Ag_i in amorphous TaN, atom relaxed after insertion at the largest voids, unweighted mean over sites | DFT (r2SCAN) (remark: not checked against measurements; a learned potential made the glass; the glass settled further at some sites) | solution energy (against bulk Ag) 1.65 eV
Si(111) with a single chlorine atom chemisorbed on each first-layer silicon atom, etch step (*Si)3SiCl + HF(g) → (*Si)3SiF + HCl(g) (HF replacing Cl), 1.15 nm² surface cell | transition-state theory on HSE06-D3(BJ)//r2SCAN+rVV10 with a ωB97M-V cluster correction (remark: r2SCAN+rVV10 missed its lab check on barriers; a higher saddle may lie on the way) | log10 of the rate of crossing the barrier in s⁻¹ (from the gas at 1 Torr, per free site, 25 °C) -21.2 | log10 of the rate of crossing the barrier in s⁻¹ (from the gas at 1 Torr, per free site, 250 °C) -10.9 | log10 of the rate of crossing the barrier in s⁻¹ (from the gas at 1 Torr, per free site, 600 °C) -5.3 | log10 of the rate constant of crossing the barrier in s⁻¹ (from the adsorbed state, 25 °C) -14.5